{"formula": "wurtzite ZnO", "sg": "P63mc", "case": "Cr on Zn's site", "xc": "r2SCAN", "Bader charge of the Cr atom in charge state +2 [e]": 1.99, "Bader charge of the Cr atom in charge state +1 [e]": 1.79}
{"formula": "cubic Y2O3", "sg": "Ia-3", "case": "Nb on Y's site, on the 8a site with 6 O neighbours at a mean 2.28 Å", "xc": "r2SCAN", "remark": "this charge state isn't settled; may be far off, from a poor partition", "Bader charge of the Nb atom in charge state -2 [e]": 1.54}
{"formula": "zircon-type HfSiO₄", "case": "B incorporated on the Si sublattice, charge -1, D2d symmetry, atom: the defect's B, with 4 O as neighbours", "xc": "r2SCAN", "on-site IFC along the stiffest principal axis (rest of the lattice fixed) [eV/Å²]": 25.5, "on-site IFC (intermediate axis, other atoms fixed) [eV/Å²]": 20.9, "smallest eigenvalue of the on-site force-constant matrix with all other atoms held fixed [eV/Å²]": 20.7}
{"formula": "single Re-for-Mo substitution in a freestanding 2H-MoS₂ monolayer strained in plane to εxx = εyy = +2%", "xc": "r2SCAN+rVV10", "remark": "depends on the cell's size; not checked against measurements", "E^f[D^0] with hcp Re and bcc Mo as reservoirs [eV]": 1.79}
{"formula": "reaction Ta((CH3)3CNH)(NH)* → Ta((CH3)3CNH2)N* on N-terminated ε-TaN(10-11)", "xc": "rev-vdW-DF2", "remark": "this method puts whole depositions too far uphill", "reaction energy relative to isolated adsorbed species, without coadsorbate interactions [eV]": 0.44}
{"formula": "amorphous In-Ga-Zn oxide (In:Ga:Zn = 3:1:2)", "case": "O atom (bonded to 3 In at 2.04 to 2.08 Å), defect-free, quenched sample 3", "xc": "HSE06 on r2SCAN geometries", "remark": "such values missed their lab check; a learned potential made the glass", "¹⁷O quadrupolar coupling constant C_Q [MHz]": 4.46}
{"formula": "cubic Ir₃Hf", "sg": "Pm3̄m", "case": "r²SCAN geometry", "xc": "HSE06 + Boltzmann transport with a constant mean free path", "remark": "not checked against measurements", "transverse ordinary magnetoresistance Δρ/ρ0 (three-axis mean, B × mean free path = 100 T·nm) [%]": 0.51, "transverse ordinary magnetoresistance Δρ/ρ0 (three-axis mean, B × mean free path = 1000 T·nm) [%]": 21, "ordinary (orbital) longitudinal magnetoresistance averaged over three axes at a field–mean-free-path product of 100 T nm [%]": 0.23, "ordinary (orbital) longitudinal magnetoresistance averaged over three axes at a field–mean-free-path product of 1000 T nm [%]": 5.6}
{"formula": "an As dangling bond (backed by one As, one Ga and one In) near the interface of Al2O3 on As-terminated In0.5Ga0.5As(001)", "case": "1.4 Å into the In0.5Ga0.5As from interface 2, the lower As-terminated (001) face of In0.5Ga0.5As against Al2O3, total charge 0, reaction: among the atoms of As• + HF, a step that breaks As-H and forms As-H", "xc": "RPBE", "remark": "one path at one site in one model; a more direct path may be much lower; more than one step, with one saddle converged; not checked against measurements", "forward activation energy [eV]": 1.72}